DFT results

[MACE-MPA-0 (machine-learned potential)] PtTaV2 (space group Ama2): volume per atom = 15.3 Å^3/atom
[r²SCAN] Si8GeCSn6 (space group Cm): volume per atom = 24.0 Å^3/atom
[r²SCAN] Ag2RaS4Sn (space group I222): volume per atom = 26.4 Å^3/atom
[r²SCAN+rVV10] GaNi4Ta (space group C2/m): volume per atom = 12.0 Å^3/atom
[PET-MAD-S 1.6 (machine-learned potential)] AlNb3Ru4 (space group P4/mmm): volume per atom = 15.3 Å^3/atom
[HSE] HfSe2 (hafnium diselenide) (space group Pca21): volume per atom = 22.6 Å^3/atom
[SevenNet-0 (machine-learned potential)] Ba2SrMg3O6 (space group C2): volume per atom = 17.0 Å^3/atom
[GGA-PBEsol] CrIr8 (space group I4/mmm): volume per atom = 13.7 Å^3/atom
[r²SCAN+rVV10] ordered Sn0.75Ge0.25O (space group P1): volume per atom = 18.1 Å^3/atom
[SevenNet-0 (machine-learned potential)] Hf3Ir5 (space group Pbam): volume per atom = 16.6 Å^3/atom
[r²SCAN+D3(BJ)-ATM] SrRh2Zn (space group R-3m): volume per atom = 21.9 Å^3/atom
[mBEEF] Bi2CaO4 (space group C2/m): volume per atom = 18.0 Å^3/atom
[Stillinger-Weber (force field)] HgSSeZn (space group Cm): volume per atom = 23.8 Å^3/atom
[r²SCAN] As3Fe2P5Si8 (space group P1): volume per atom = 16.6 Å^3/atom
[GGA-PBEsol] ordered Ga0.6Al0.4As (space group I-4m2): volume per atom = 22.8 Å^3/atom
[PET-OMat-S (machine-learned potential)] Hg3PbTe4 (space group Pm-3m): volume per atom = 30.9 Å^3/atom
[HSE] Cu4Ni (space group I4/m): volume per atom = 11.6 Å^3/atom
[GGA-PBEsol] FeCoSi (space group Pnma): volume per atom = 10.5 Å^3/atom
[GGA-PBEsol] Pt2RhTa3 (space group P4/mmm): volume per atom = 15.7 Å^3/atom
[MACE-MPA-0 (machine-learned potential)] Fe3SiW2 (space group P63/mmc): volume per atom = 12.4 Å^3/atom
[MACE-MPA-0 (machine-learned potential)] Ta3Mn (space group P4/mmm): volume per atom = 16.3 Å^3/atom
[MACE-MPA-0 (machine-learned potential)] Y2Zr2O7 (yttrium zirconate) (space group C2/m): volume per atom = 16.9 Å^3/atom
[GGA-PBEsol] Cu2LaS2Te2Y (space group Pc): volume per atom = 21.7 Å^3/atom
[WC] BBaN3Sr2 (space group P4/mmm): volume per atom = 18.7 Å^3/atom
[SOGGA11] CoFeRh2Ti8 (space group I4/mmm): volume per atom = 15.5 Å^3/atom
[GGA-PBEsol] Mn3Si2 (space group R-3m): volume per atom = 12.2 Å^3/atom
[rigid-ion Morse (force field)] Co2Ge3O8 (space group C2/m): volume per atom = 10.6 Å^3/atom
[PET-OMAD-S (machine-learned potential)] ordered PbSe0.5Te0.5 (space group P2/m): volume per atom = 30.9 Å^3/atom
[GGA-PBEsol] Co4Ni4TiZn4Zr3 (space group I-42m): volume per atom = 13.0 Å^3/atom
[SevenNet-l3i5 (machine-learned potential)] Cl2CsFHg (space group P21/m): volume per atom = 31.1 Å^3/atom
[GGA-PBEsol] KMgSbBr5Cl (space group P1): volume per atom = 33.3 Å^3/atom
[PET-OMAD-S (machine-learned potential)] CuIn3P2S2 (space group P-4m2): volume per atom = 23.0 Å^3/atom